First-principles data

Task: estimate the PBEsol on HSE06 geometries result for the complex formed by F replacing O and P replacing Si in HfSiO4 [I41/amd, #141] (charge -1, spin 1/2, about C1 symmetry, nucleus: O with 1 Si at 1.66 Å and 2 Hf at 2.07 to 2.28 Å, 2.87 Å from the atom with the most spin) (remark: this charge is never the stable one).
Answer: ¹⁷O Fermi contact term -13.5 MHz, ¹⁷O dipolar hyperfine coupling T (A∥ = a_iso + 2T) -1.79 MHz, e²qQ/h for ¹⁷O 2.88 MHz and atomic spin population (Voronoi partitioning) 0.016 electrons

Q: What does r2SCAN meta-GGA give for an O atom (bonded to 2 In, 1 Ga and 1 Zn; to 1 In, 1 Ga and 1 Zn without the defect; 2.15 Å from the defect) at interstitial H (charge -1; as a hydroxyl; nearest metals Zn at 2.6 Å, Zn at 2.6 Å, In at 2.6 Å, In at 2.6 Å and Ga at 2.7 Å) in a-InGaZnO (In:Ga:Zn = 5:1:3) (remark: such values missed their lab check; a learned potential made the glass; metals trap two of the electrons, and in HSE06 such forms are almost never as stable as charge +1; includes a lasting rearrangement of the glass; the sign means little, as η is near 1)?
A: The oxygen-17 quadrupolar coupling C_Q is -2.91 MHz and the asymmetry parameter η of the electric field gradient tensor is 0.90.

Task: estimate the ωB97M-V/SMD//B3LYP-D4 result for Si-N bond breaking in silicon nitride (modeled by the cluster Si(NHSiH3)F2-NHSiH3) by an aqueous etchant of HF plus HCl (with 3 extra water molecules treated explicitly, 1 mol L⁻¹ preassembled etchant, via an associative pathway) (remark: this method missed its lab check).
Answer: E_elec(RC) rel. to isolated reactants -35.2 kJ/mol, relative electronic energy of TS1 (Si–F formation and H transfer, separated reactants set to zero) -26.1 kJ/mol, electronic energy of the first intermediate (adduct) relative to the separated reactants -96.8 kJ/mol, ΔE_elec of INT2 (adduct) vs. separated reactants -96.9 kJ/mol, E_el(TS2, 2 H transfers) − E_el(separated reactants) -75.1 kJ/mol and electronic energy ΔE of the third reaction intermediate (adduct) measured from the separated reactants -92.6 kJ/mol

Task: estimate the PBEsol on HSE06 geometries result for N on O's site next to Nb on Hf's site in monoclinic HfO2 [P21/c] (charge -1, spin 1/2, on the O site with 4 Hf at a mean 2.20 Å, about C1 symmetry, nucleus: Nb with 6 O at 2.05 to 2.26 Å and 1 N at 2.12 Å, part of the defect and with the most spin) (remark: transition-metal guests' couplings missed their lab check; the orbital term is left out, and may be large).
Answer: dipolar ⁹³Nb hyperfine coupling T (A∥ = A_iso + 2T) -87.2 MHz

Q: What does rev-vdW-DF2 give for the band of the C-C stretch of CH bonded to two C and Ru (the lower in wavenumber of 2 such; one mode per cell) at the reacting site before the step O-H* + O-Ru(C5H5)* → (O)2Ru* + CpH (earlier: RuCp2 binds at O-H and loses Cp as CpH) on a-SiO2 surface at a coverage of 4.1 OH/nm² (cell covering 1.5 square nanometres) (remark: not checked against measurements; one small patch, and a learned potential made the glass)?
A: The per-cell infrared absorption intensity for light polarized normal to the surface is 0.4 km/mol.

Task: estimate the DD-r2SCAN result for the complex formed by C replacing O and Ti replacing Hf in ZrHfO4 [Pc, #7] (ordered alloy, lowest-energy configuration for each charge state) (remark: not checked against measurements).
Answer: relaxation volume in charge state -2 with the Fermi level at the valence band maximum 4.3 Å³, charge-state -2 relaxation volume, Fermi level pinned to the conduction band edge 0.0 Å³, change in formation energy per unit tensile biaxial strain in the (001) plane for charge state -2 with the Fermi level at the valence band maximum -46 meV/% and strain coefficient of the formation energy for uniaxial stress along [100], tension positive, charge state q = -2, E_F = VBM 25 meV/%

Task: estimate the DFT (PBEsol) result for the band of the bend of CH bonded to two C (mixed with the skeletal bend at C bonded to two C and Si; the 8th highest in wavenumber of 9 such; one mode per cell) at the reacting site after the step O-H* + SiPh(OMe)3 → O-SiPh(OMe)2* + MeOH on OH-terminated α-Al2O3(0001) with 15.3 bridging OH nm⁻² (cell covering 1.4 square nanometres) (remark: not checked against measurements; the product may have lower forms).
Answer: per-cell infrared absorption intensity for light polarized normal to the surface 17 km/mol

Q: What does r2SCAN meta-GGA give for a Ga atom (bonded to 4 O; 2.30 Å from the defect) at an O vacancy (charge +2; the missing O was bonded to 2 In and 2 Ga; nearest metals Ga at 2.3 Å, In at 2.3 Å, Ga at 2.4 Å, In at 2.6 Å and Ga at 3.4 Å) in a-InGaO (In:Ga = 3:1) (remark: not checked against measurements; a learned potential made the glass; includes a lasting rearrangement of the glass; without the cell's charged background, about 0.2 eV higher per unit of positive charge; with the core hole its sign may differ)?
A: The ΔE_B(Ga 1s, initial state) with respect to the pristine-film Ga average is 0.42 eV and the Ga 1s binding energy shift in the initial-state approximation, relative to the same atom without the defect is 0.53 eV.